Simulation summary

Q: What does r²SCAN+D3(BJ) give for a N-for-O substitution (site 2 of 2) in Bi2ScLaO6 (R3, No. 146) (on 1 of 24 sublattice sites) (remark: doubtful: it includes the strain energy of another functional's geometry)?
A: The ΔE_sub is 4.52 eV.

Task: estimate the optB88-vdW result for a Ga-for-Mg substitution in antifluorite Mg2Si (on 1 of 16 sublattice sites) (remark: doubtful: it includes the strain energy of another functional's geometry).
Answer: ΔE_sub 0.75 eV

Q: What does BLYP give for Ga substituting for Au (4-fold site) in Ni3Au3Te8 (R-3m) (1 in 6) (remark: doubtful: it includes the strain energy of another functional's geometry)?
A: The ΔE_sub is -0.61 eV.

Task: estimate the GGA-PBEsol result for a S-for-F substitution (site 1 of 2) in CdKFr2F6 (I4/m, No. 87) (on 1 of 18 sublattice sites).
Answer: ΔE_sub 3.87 eV

Task: estimate the r²SCAN result for a Lu-for-Y substitution in Cu2Ir7Y2La (C2/m, No. 12) (on 1 of 6 sublattice sites).
Answer: ΔE_sub -0.01 eV

Q: What does WC give for a Zn-for-Al substitution (site 2 of 2) in Al4BaO7 (C2/c, No. 15) (on 1 of 8 sublattice sites) (remark: doubtful: it includes the strain energy of another functional's geometry)?
A: The ΔE_sub is 6.13 eV.

Task: estimate the r²SCAN result for a Zr-for-Nb substitution in AuRhNb6 (Pm-3, No. 200) (on 1 of 24 sublattice sites).
Answer: ΔE_sub -0.22 eV

Task: estimate the PET-MAD-S 1.6 (machine-learned potential) result for Zn substituting for Ge in Y5Ge3C (P63/mcm) (1 in 12).
Answer: ΔE_sub 1.55 eV

Task: estimate the GGA-PBEsol result for a Zn-for-Ga substitution (site 3 of 4) in Ga4InP4As (Cm, No. 8) (on 1 of 12 sublattice sites).
Answer: ΔE_sub 0.82 eV

Task: estimate the PET-OMat-S (machine-learned potential) result for an Al-for-Pt substitution (11-fold site) in Pt2Si (P31m, No. 157) (on 1 of 18 sublattice sites) (remark: doubtful: the cell's symmetry or starting geometry may have kept it from a lower structure).
Answer: ΔE_sub -0.15 eV

Q: What does r²SCAN give for a Cl-for-O substitution in AlSr3O (Pm-3m, No. 221) (on 1 of 8 sublattice sites)?
A: The ΔE_sub is 2.40 eV.

Q: What does vdW-DF2 give for O substituting for S in Pt2SSe (P-4m2) (1 in 8) (remark: doubtful: it includes the strain energy of another functional's geometry)?
A: The ΔE_sub is 0.37 eV.